Calculated properties

crystal	symmetry	case	theory	result
CaAu4Sb2	R-3m	-	r2SCAN meta-GGA	lowest optical phonon at the zone centre (negative if imaginary) -47.77 cm⁻¹
NiAlH6	R-3	-	HSE06 hybrid DFT	lowest optical phonon at the zone centre (negative if imaginary) 192.7 cm⁻¹
tetragonal ordered Sn0.75Ge0.25O2	P-4m2, tetragonal	at 10 GPa	r2SCAN+D3(BJ)-ATM	lowest optical phonon at the zone centre (negative if imaginary) 44.47 cm⁻¹; mean electronic relative permittivity 3.638; long-wavelength refractive index (mean over directions) 1.907; birefringence (extraordinary less ordinary index) 0.019
tetragonal CsMg4P2As	P4/mmm, tetragonal	-	GGA-PBEsol	lowest optical phonon at the zone centre (negative if imaginary) 36.86 cm⁻¹
monoclinic GaAl2As2Sb	Cm, monoclinic	-	GGA-PBEsol	lowest optical phonon at the zone centre (negative if imaginary) 66.48 cm⁻¹
hexagonal RuNi2Cu	P-6m2, hexagonal	-0.5% biaxial strain in the (11-20) plane	PET-OMat-S (machine-learned potential)	lowest optical phonon at the zone centre (negative if imaginary) 95.53 cm⁻¹
Cu4Hg2SiGeS8	Pm	+1% uniaxial strain along [100]	GGA-PBEsol	lowest optical phonon at the zone centre (negative if imaginary) 33.71 cm⁻¹
ZrSi2-type HfGe2	-	+1.5% biaxial strain in the (001) plane	GGA-PBEsol	lowest optical phonon at the zone centre (negative if imaginary) 73.72 cm⁻¹
PbCd5S6	R3	-	r2SCAN meta-GGA	lowest optical phonon at the zone centre (negative if imaginary) 36.71 cm⁻¹
HgTlAs3O6	R3	-	HSE03	lowest optical phonon at the zone centre (negative if imaginary) 40.87 cm⁻¹
HfZr2CN2	Imm2	-	PET-OMAD-S (machine-learned potential)	lowest optical phonon at the zone centre (negative if imaginary) 155.4 cm⁻¹
VCo3Al2	P4/mmm	-	r2SCAN meta-GGA	lowest optical phonon at the zone centre (negative if imaginary) 153.1 cm⁻¹
trigonal Pt3ZrS5Te3	P3m1, trigonal	-	rVV10	lowest optical phonon at the zone centre (negative if imaginary) 21.31 cm⁻¹
rhombohedral SnSb2Te4	R-3m, rhombohedral	+1.2% biaxial strain in the (0001) plane	r2SCAN+rVV10	lowest optical phonon at the zone centre (negative if imaginary) 32.90 cm⁻¹
rhombohedral RbK2LaBr6	R3, rhombohedral	-	GGA-PBEsol	lowest optical phonon at the zone centre (negative if imaginary) 34.42 cm⁻¹; mean electronic relative permittivity 2.728; long-wavelength refractive index (mean over directions) 1.652; birefringence (extraordinary less ordinary index) -0.002
BeHg2ZnTe4	Pmm2	-	MACE-MPA-0 (machine-learned potential)	lowest optical phonon at the zone centre (negative if imaginary) 27.22 cm⁻¹
monoclinic SnSi4C3Ge2	Cm, monoclinic	-	PET-OMAD-S (machine-learned potential)	lowest optical phonon at the zone centre (negative if imaginary) 97.26 cm⁻¹
orthorhombic B4AlSb3As2	Imm2, orthorhombic	+0.75% uniaxial strain along [001]	PET-MAD-S 1.6 (machine-learned potential)	lowest optical phonon at the zone centre (negative if imaginary) 78.07 cm⁻¹
hexagonal MoIr	P-6m2, hexagonal	-	GGA-PBEsol	lowest optical phonon at the zone centre (negative if imaginary) 162.3 cm⁻¹; resistivity from phonons at 300 K (in the basal plane) 9.549 μΩ cm; resistivity from phonons at 300 K (along c) 10.17 μΩ cm; electron-phonon coupling constant λ 0.475; electrons' mean free path at 300 K 6.748 nm
orthorhombic La2PdGa	Amm2, orthorhombic	-	r2SCAN meta-GGA	lowest optical phonon at the zone centre (negative if imaginary) 48.18 cm⁻¹
hexagonal RuB	P-6m2, hexagonal	+3.6% biaxial strain in the (11-20) plane	GGA-PBEsol	lowest optical phonon at the zone centre (negative if imaginary) 480.7 cm⁻¹
cubic Ti6Ga2O	Fm-3m, cubic	-	MACE-MPA-0 (machine-learned potential)	lowest optical phonon at the zone centre (negative if imaginary) 100.1 cm⁻¹
cubic Fr2LuAgBr6	Fm-3m, cubic	-1.5% uniaxial strain along [110]	r2SCAN+D3(BJ)-ATM	lowest optical phonon at the zone centre (negative if imaginary) 23.11 cm⁻¹; mean electronic relative permittivity 3.490; long-wavelength refractive index (mean over directions) 1.868
Ca3ZnO4	Pm	-	rigid-ion Morse (force field)	lowest optical phonon at the zone centre (negative if imaginary) 32.93 cm⁻¹